Compound & Symmetry & Theory & Result \\
\hline
L12 Fe$_{3}$Pt(1 0 0) & Pm-3m & DFT-r2SCAN & surface energy 2.3 J/m² \\
Y$_{3}$AgF$_{10}$ & Fm-3m & DFT-r2SCAN & net moment 0.0 μB per atom \\